Calculated properties

At the r2SCAN level, GaRhLa3 (C2/m) shows a lanthanum 5d occupation number per atom of 2.2, a DOS-weighted average of E − EF over occupied La 5d states of -1.70 eV, a lanthanum 4f occupation number per atom of 0.2, a DOS-weighted average of E − EF over occupied La 4f states of -1.54 eV, a rhodium 4d occupation number per atom of 8.3 and a DOS-weighted average of E − EF over occupied Rh 4d states of -2.77 eV.